Computed values

- Fr2AgAuCl6 [I4/mmm], (100) surface, 3.6 Å film: HISS theoretical band gap 3.21 eV
- ordered SnS₁.₆Se₀.₄ [C2/m], sheet, 2-layer: r2SCAN+D3(BJ)-ATM hole mass (harmonic mean over directions) 0.443 m_e
- HfZrTiTe6 [P3m1], neutral Zr interstitial, 36-atom cell, from the pure elements: SOGGA11 (remark: doubtful: it includes the strain energy of another functional's geometry) formation energy -2.02 eV
- Mg8Cu5AuGe2 [C2/m]: r²SCAN volume 16.2 Å³ per atom
- SnGe6Se3Te4 [Cm], neutral Ge vacancy (site 4 of 6), 42-atom cell: HSE theoretical widest gap near the Fermi level 0.592 eV, theoretical gap between filled and empty levels 0.000 eV
- CoFe₁₁ [P6̄m2]: HISS density of states within about 0.4 eV of the Fermi level 0.621 states/eV per atom
- AuAsTe [P1̄]: GGA-PBEsol density of states within about 0.2 eV of the Fermi level 0.326 states/eV per atom, shear modulus (Hill average) 15.96 GPa, Young's modulus (Hill average) 42.98 GPa, Poisson's ratio (Hill average) 0.347, longitudinal speed of sound in a polycrystal 2.722 km/s, transverse speed of sound in a polycrystal 1.318 km/s
- FePt2Au [R-3m], (11-20) surface, 5.5 Å film: HSE12s magnetic moment 1.01 μB per atom